* SrTiO3(001) (tetragonal, TiO2-terminated), bare before adsorption of 5.0 HCl per nm², cell area 1.21 nm²: r2SCAN+rVV10 (remark: a rebuilt layer, which a real surface needn't reach; from a provisional projection) mean ICOHP of the intact back bonds to Sr, Ti before the modification (surface O bonded to 1 H of the added atoms) -2.66 eV, mean ICOHP of the intact back bonds to Sr, Ti after the modification (surface O bonded to 1 H of the added atoms) -1.53 eV